Simulation summary

HSE06 run on Gd6TeO12 (space group R-3, #148) finished: elastic constant C33 = 248.6 GPa, elastic constant C44 = 74.31 GPa, largest spin moment on one atom = 6.917 μB, Poisson's ratio (Hill average) = 0.294, longitudinal speed of sound in a polycrystal = 5.559 km/s, transverse speed of sound in a polycrystal = 3.002 km/s
r²SCAN+rVV10 run on AgMnInTe3 (space group P1, #1), (100) in-plane biaxial strain of +1.5% finished: net magnetic moment = 0.00 μB per atom
HISS run on Y2CuAgC (space group P4/mmm, #123) finished: lowest optical phonon at the zone centre (negative if imaginary) = 67.68 cm⁻¹
PBEsol run on HfCuSiP (space group P4/nmm, #129) finished: calculated band gap = 0.00 eV
r²SCAN+D4+SOC run on Ag2Zn2In2TeSe5 (space group P1) (remark: doubtful: it includes the strain energy of another functional's geometry) finished: energy of mixing from AgZnInTe3 and AgZnInSe3 in the Cm structure = 6.010 meV/atom
r²SCAN run on Nb2V3Al (space group R-3m) (remark: doubtful) finished: resistivity at 300 K = 110.8 μΩ cm
HSE06+BSE run on chalcopyrite-type CuPN2, under uniaxial strain of -1.2% in the [001] direction finished: refractive index at 589 nm with excitons = 2.433
PET-MAD-S 1.6 (machine-learned potential) run on La3ZnCd2 (space group P4/mmm, #123) finished: formation energy = -0.35 eV per atom
r²SCAN+D3(BJ) run on As2Sb2SeSTe4 (space group P2/m) (remark: without LO-TO splitting) finished: highest zone-center phonon frequency = 216 cm⁻¹
PBEsol run on VTiSiC3 (space group P3m1, #156), [11-20], [1-100] shear strain component = +3.6% finished: density of states within about 0.2 eV of the Fermi level = 0.429 states/eV per atom, energy relative to the unstrained cell = 4.627 meV/atom, shear stress = 3.645 GPa
PBEsol run on TiReSn2S8 (space group C2/m, #12), using the ZrReSn2S8 cell parameters finished: density of states within about 0.4 eV of the Fermi level = 0.499 states/eV per atom
RPA@r²SCAN run on WB2 (space group R-3m) finished: formation energy = -0.32 eV per atom